First-principles data

At the r²SCAN level, interstitial H near the HfO2–InP(001) interface (In-terminated InP) (0.5 Å into the amorphous HfO2 from interface 2, the lower cation-terminated (001) face of InP against HfO2, bonded to 1 H at charge +1, bonded to 1 Hf + 1 In at charge -1) (remark: one site in one model; shallow levels aren't counted; the defect moves or rebonds away from this site) shows a stable charge state across the InP band gap of 1 e.